r²SCAN on r²SCAN+rVV10 geometries gives a surface Al atom (bonded to 4 O, and to Cl of the adsorbate; 1.5 Å below the adsorbate-free surface's top heavy atom) beside reacted HCl (split into Cl (on Al) and H (on O)) on OH-terminated amorphous Al2O3 (7.2 OH nm⁻²) (0.90 nm⁻² coverage) (remark: one small patch, and a learned potential made the glass; the surface is metastable, as it has a lower form; other products may be lower) an Al Bader charge (ground state) of 2.48 e and a q_Bader(Al) with the core hole (hole charge included) of 2.86 e.